Formula; Case; Theory; Result
monoclinic (P21/c) ZrO2 with Al on 12.5% of the cation sites, Ge on 6.25% of the cation sites and compensating vacancies on 3.12% of the O sites; stress-free, one quasi-random Zr26Al4Ge2O62 cell; r²SCAN+rVV10; "effective coordination number of Al 5.0; mean bond length of Al 1.886 Å; effective coordination number of Zr 6.3; mean bond length of Zr 2.122 Å; effective coordination number of Ge 4.9; mean bond length of Ge 1.862 Å"
NaCl-type AlN with Lu substituting 4.17% of the cations; cell and ions relaxed to zero stress, single Al₄₆Lu₂N₄₈ SQS cell; r²SCAN+rVV10; "effective coordination number of Al 5.9; mean bond length of Al 2.029 Å; effective coordination number of Lu 6.0; mean bond length of Lu 2.172 Å; effective coordination number of N 5.9; mean bond length of N 2.033 Å"
wurtzite AlN with 4.17% Li and 4.17% V on the cation sublattice; cell and ions relaxed to zero stress, single Al₄₄Li₂V₂N₄₈ SQS cell; r²SCAN+rVV10; "effective coordination number of Al 3.9; mean bond length of Al 1.886 Å; effective coordination number of Li 3.9; mean bond length of Li 2.030 Å; effective coordination number of V 3.9; mean bond length of V 1.820 Å"
w-AlN with 25% B on the cation sublattice, ordered as complete columns parallel to c; Al₃₆B₁₂N₄₈ cell at its equilibrium lattice parameters; r²SCAN+rVV10; "effective coordination number of Al 4.0; mean bond length of Al 1.872 Å; effective coordination number of B 3.8; mean bond length of B 1.633 Å; effective coordination number of N 3.5; mean bond length of N 1.777 Å"